At the r2SCAN+rVV10 level, a gain peak (mostly the antisymmetric deformation of CH3 bonded to C) in the infrared difference spectrum (after less before, reacting groups only, field normal to the surface, 20 cm-1 line width) of the step O-H* + Ru(EtCp)2 → O-Ru(EtCp)* + EtCpH on hydroxylated α-Al$_{2}$O$_{3}$(0001) (15.3 bridging OH/nm²) (computational cell 1.4 nm² in area) (remark: not checked against measurements; the product may have lower forms) shows an IR intensity increase ΔI per cell, as one line of the same peak height of 8.2 km/mol.